Computed values

Sn2OS3 [P2/m] by r2SCAN+rVV10 → ΔHf -0.8 eV per atom
MnTa2B2 [P4/mbm] by DFT-r2SCAN → D_calc 13.01 g/cc, energy above the convex hull of competing phases 10 meV/atom, E_coh per atom 7.00 eV per atom, density of states at the Fermi level 0.41 per eV per atom